First-principles data

formula	space group	system	functional	remark	result
a single B adatom on bare NiAl(110)	-	-	RPBE	not checked against measurements	adsorption energy from the free atom (negative if bound) -4.954 eV
rutile GeO$_{2}$	-	ruthenium-for-germanium substitution, spin magnetic moments of 2 and 1 μB in charge states 0 and -1, respectively	DD-r2SCAN	such values missed their lab check	relaxation energy (charge 0, from the geometry of charge -1) 0.79 eV; Huang Rhys factor (charge 0, from the geometry of charge -1) 9.6; effective phonon energy (charge 0, along the 0/-1 configuration coordinate) 77 meV; relaxation energy (charge -1, from the geometry of charge 0) 0.78 eV; Huang Rhys factor (charge -1, from the geometry of charge 0) 9.6; effective phonon energy (charge -1, along the 0/-1 configuration coordinate) 76 meV
Al2O3 on 4H-SiC(0001)	-	O atom (bonded to 3 Al at 1.80 to 1.95 Å; 4.8 Å from the defect's centre; 4.0 Å into the amorphous Al2O3 from the interface at the C face (000-1) of 4H-SiC) at an O vacancy (charge -1; spin moment 1 μB; 1.8 Å into the amorphous Al2O3 from the interface at the C face (000-1) of 4H-SiC) in a stack	HSE06 ΔSCF	atoms' shifts narrowly missed their lab check; one small model of the interface; the mean of any spin-split line	core-level O 1s binding-energy shift (relative to the mean line inside the amorphous Al2O3 without the defect) -0.28 eV
wurtzite GaN	-	beryllium-manganese pair ($\mathrm{Be_{Ga}}$–$\mathrm{Mn_{Ga}}$), charge -1, spin 2, about Cs symmetry, nucleus: Mn with 4 N at 1.92 to 2.04 Å, part of the defect and with the most spin	r2SCAN on HSE06 geometries	-	net spin on the atom (in its Voronoi cell) 3.732 electrons
Q³ α-cristobalite SiO$_{2}$(101) surface (4.9 SiOH nm⁻²)	-	band of the Si-O stretch of OH bonded to Si (mixed with the motion of the slab's own bonds; the higher in wavenumber of 2 such; one mode per cell) at the reacting site before the step O-HfCl3* + H2O2 → O-HfCl2(OOH)* + HCl (earlier: HfCl4 binds at O-H and loses Cl as HCl), A$_{cell}$ = 1.6 nm²	PBEsol	-	mean length of the stretching bonds 1.619 Å
orthorhombic Si$_{2}$CN$_{4}$	Aea2, #41	lanthanum-for-carbon substitution	r2SCAN with HSE06 band edges	less sure for a partly filled d or f shell; the carriers may be the host's own; a charge may not be stable; the host's gap may be too narrow; this method missed its lab check	transition level above valence band (-1/-2) 4.54 eV; transition level below conduction band (-1/-2) 1.23 eV
am-In$_{2}$O$_{3}$	-	O atom (neighbours In at 2.10 Å (which has 5 O), In at 2.20 Å (5 O), In at 2.22 Å (6 O), In at 2.23 Å (6 O)), melt-quench model no. 7, without defects, 1 eV smearing, energy calibration from the experimental ZnO peak position	r2SCAN with a full core hole	not checked against measurements; a learned potential made the glass	peak cross-section of the O K-edge absorption (1st of 4 peaks) 0.90 Mb; peak cross-section of the O K-edge absorption (2nd of 4 peaks) 1.00 Mb; peak cross-section of the O K-edge absorption (3rd of 4 peaks) 0.48 Mb; peak cross-section of the O K-edge absorption (4th of 4 peaks) 0.37 Mb
gaseous GeHBr3	-	name: tribromogermane	G0W0@ωB97X-D3(BJ)//ωB97X-D3(BJ)	-	binding energy of occupied level 1 (counted from the highest, with levels of like energy grouped) 10.9 eV; binding energy of occupied level 2 (counted from the highest, with levels of like energy grouped) 11.1 eV; binding energy of occupied level 3 (counted from the highest, with levels of like energy grouped) 11.6 eV; binding energy of occupied level 4 (counted from the highest, with levels of like energy grouped) 13.4 eV; binding energy of occupied level 5 (counted from the highest, with levels of like energy grouped) 14.0 eV; binding energy of occupied level 6 (counted from the highest, with levels of like energy grouped) 18.4 eV